Q: What does r²SCAN give for TaPd5Zn (P4/mmm)?
A: The shear modulus G is 75.9 GPa, the elastic modulus is 198 GPa, the transverse contraction ratio is 0.31, the volumetric mass density is 11.8 g/cm^3, the hydrostatic bulk modulus is 170 GPa and the universal anisotropy is 0.46.